Computed values

Crystal, Symmetry, experiment, Theory, Result
Li2CdGa2O5, "C222, #21", -, G0W0 from r2SCAN, electron energy at the onset of rapid impact ionization from G0W0 10.9 eV; G0W0 onset energy for rapid impact ionization by hot holes 12.2 eV; G_0W_0 lifetime τe at E − E_CBM = 15 eV 2.93 fs; calculated G0W0 quasiparticle gap used in the ionisation rate calculation 3.92 eV
LiGaO2, "Cm, #8", "LiGaO2 (orthorhombic, Pna21): band gap 5.6 eV", G0W0 from r2SCAN, electron energy at the onset of rapid impact ionization from G0W0 13.5 eV; G0W0 onset energy for rapid impact ionization by hot holes 12.9 eV; G_0W_0 lifetime τe at E − E_CBM = 15 eV 5.19 fs; calculated G0W0 quasiparticle gap used in the ionisation rate calculation 4.55 eV
Ga3BN4, "Cm, #8", -, G0W0 from r2SCAN, electron energy at the onset of rapid impact ionization from G0W0 10.1 eV; calculated G0W0 quasiparticle gap used in the ionisation rate calculation 3.98 eV; G_0W_0 lifetime τe at E − E_CBM = 15 eV 1.58 fs
LiZnGaO3, "Cmc2_1, #36", -, G0W0 from r2SCAN, electron energy at the onset of rapid impact ionization from G0W0 11.9 eV; calculated G0W0 quasiparticle gap used in the ionisation rate calculation 3.56 eV; G0W0 onset energy for rapid impact ionization by hot holes 13.9 eV; G_0W_0 lifetime τe at E − E_CBM = 15 eV 3.27 fs